Simulation summary

Q: What does r2SCAN on r2SCAN+rVV10 geometries give for a surface Hf atom (bonded to 4 O, and to O of the adsorbate; 0.9 Å below the adsorbate-free surface's top heavy atom) beside reacted Si(OEt)4 (split into C6H15O3Si (on Hf and O) and C2H5O (on Hf)) on bare monoclinic HfO2(001) (coverage 0.95 per nm²) (remark: the surface is metastable, as it has a lower form; other products may be lower)?
A: The Bader charge of Hf (ground state) is 2.53 e and the Bader charge of Hf (with the core hole, counting its charge) is 2.68 e.